Simulation summary

## HfTiN2 [P4/mmm], H_N (next to 4 Hf and 2 Ti), under +2% of biaxial strain in the (001) plane, 1 in 16
GGA-PBEsol results
DOS near EF (about ±0.4 eV): 0.412 states/eV per atom

## Si4C [Cm]
optB88-vdW results
DOS near EF (about ±0.4 eV): 0.142 states/eV per atom

## Hf2Au [I4/mmm], V_Hf^{0}, under -0.75% of biaxial strain in the (001) plane, 27-atom cell
GGA-PBEsol results
DOS near EF (about ±0.4 eV): 0.648 states/eV per atom

## Ti2NbVSi8 [C222]
PW91 results
DOS near EF (about ±0.4 eV): 0.317 states/eV per atom

## Hf4CN3 [Pm-3m], N_C^{0}, 32-atom cell
AM05 results
DOS near EF (about ±0.4 eV): 0.284 states/eV per atom

## Ti2SeS [Pmm2], P_S, under +1.2% of biaxial strain in the (010) plane ({11-20} on the underlying hexagonal axes), 1 in 8
DFT-LDA results
DOS near EF (about ±0.4 eV): 0.393 states/eV per atom

## VSnSe4 [P2/m]
rev-vdW-DF2 results
DOS near EF (about ±0.4 eV): 0.627 states/eV per atom
spin polarisation in the vicinity of the Fermi level: 28.74 %
maximum atom-resolved spin moment: 0.702 Bohr magnetons

## CuAl7 [P2/m], V_Al^{0} (site 4 of 5), 32-atom cell
GGA-PBEsol results
DOS near EF (about ±0.4 eV): 0.383 states/eV per atom

## TiMoN2 [P-6m2], under +0.8% of biaxial strain in the (0001) plane
DFT-LDA results
DOS near EF (about ±0.4 eV): 0.356 states/eV per atom

## Mo2Pt3Au3 [P4mm]
DFT-LDA results
DOS near EF (about ±0.4 eV): 1.554 states/eV per atom

## dipotassium hexachlorotungstate (K2WCl6) [Fm-3m]
GGA-PBE results
remark: doubtful
DOS near EF (about ±0.4 eV): 0.776 states/eV per atom

## A15 Zr3Sn, Ge_Sn, 1 in 8
r2SCAN meta-GGA results
DOS near EF (about ±0.4 eV): 1.208 states/eV per atom

## Mo3NbS4Se4 [P3m1]
GFN1-xTB (tight binding) results
DOS near EF (about ±0.4 eV): 0.299 states/eV per atom

## HfZr2TiN4 [P2/m]
GGA-PBEsol results
DOS near EF (about ±0.4 eV): 0.363 states/eV per atom

## C2Si3 [Cm], B substituting for Si (site 2 of 6), 16.7% B
r2SCAN meta-GGA results
remark: doubtful
DOS near EF (about ±0.4 eV): 0.135 states/eV per atom

## epsilon-tungsten hemicarbide
r²SCAN+rVV10 results
DOS near EF (about ±0.4 eV): 0.521 states/eV per atom

## RuCoAl2 [R-3m]
AM05 results
DOS near EF (about ±0.4 eV): 0.704 states/eV per atom

## TaMoSSe3 [P3m1], Cl_Se (site 1 of 3), under +1% of biaxial strain in the (0001) plane, 8.33% Cl
PBE+D3(BJ) results
DOS near EF (about ±0.4 eV): 0.280 states/eV per atom

## TaWTe4 [P-6m2]
SCAN results
DOS near EF (about ±0.4 eV): 0.430 states/eV per atom

## orthorhombic PdS2 [Pbca]
DFT-LDA results
DOS near EF (about ±0.4 eV): 0.187 states/eV per atom

## CoNi3Si8 [Cmmm], Mn_Ni (site 1 of 2), 1 in 6
GGA-PBEsol results
DOS near EF (about ±0.4 eV): 0.254 states/eV per atom

## TaMoN2 [P3m1], neutral Mo vacancy (site 1 of 2), 32-atom cell
GGA-PBEsol results
DOS near EF (about ±0.4 eV): 0.334 states/eV per atom

## 1T-TiS2 [P-3m1], under +3% of biaxial strain in the (0001) plane
GFN1-xTB (tight binding) results
remark: doubtful: it relaxed to a cell whose proportions differ from the given one's by over 8%
DOS near EF (about ±0.4 eV): 0.580 states/eV per atom

## HfSnS2Se2, sheet
GGA-PBE results
remark: doubtful
DOS near EF (about ±0.4 eV): 0.146 states/eV per atom